Calculated properties

We ran LAK on r2SCAN geometries on an O atom (bonded to 2 Ga and 1 Zn at 1.86 to 2.01 Å) in amorphous Ga-Zn-O with Ga:Zn = 5:1 (undefected host, quenched structure no. 8) (remark: such values missed their lab check; a learned potential made the glass; the sign means little, as η is near 1) and found that its ¹⁷O NMR quadrupolar coupling parameter C_Q is 4.08 MHz. When an O atom (bonded to 2 In and 2 Ga; 3.05 Å from the defect) at interstitial H (charge -1; as a hydroxyl; nearest metals Ga at 2.4 Å, Ga at 2.5 Å, In at 2.6 Å, Ga at 2.8 Å and In at 3.2 Å) in amorphous In-Ga-Zn-O (In:Ga:Zn = 2:3:1) is calculated with r2SCAN meta-GGA (remark: such values missed their lab check; a learned potential made the glass; the structure isn't a minimum in HSE06; metals trap two of the electrons, and in HSE06 such forms are almost never as stable as charge +1), the ¹⁷O NMR quadrupolar coupling parameter C_Q is 2.27 MHz and the asymmetry parameter of the nuclear quadrupole interaction is 0.23. We ran LAK on r2SCAN geometries on an O atom (bonded to 3 Ga; 2.88 Å from the defect) at an O vacancy (charge +2; the missing O was bonded to 3 Ga; nearest metals Ga at 1.4 Å, Ga at 2.2 Å, Ga at 2.4 Å, Ga at 3.4 Å and Ga at 3.5 Å) in amorphous In-Ga-O with In:Ga = 1:5 (remark: such values missed their lab check; a learned potential made the glass; the structure isn't a minimum in HSE06; includes a lasting rearrangement of the glass) and found that its ¹⁷O NMR quadrupolar coupling parameter C_Q is 4.08 MHz. When an O atom (bonded to 2 Ga and 1 Zn; 2.78 Å from the defect) at an O vacancy holding one H (charge +1; as H on metal; the missing O was bonded to 2 Ga and 1 Zn; nearest metals Zn at 1.9 Å, Ga at 2.0 Å, Ga at 3.1 Å, Zn at 3.3 Å and Zn at 3.5 Å) in amorphous Ga-Zn-O with Ga:Zn = 1:1 is calculated with LAK on r2SCAN geometries (remark: such values missed their lab check; a learned potential made the glass), the ¹⁷O NMR quadrupolar coupling parameter C_Q is 5.32 MHz.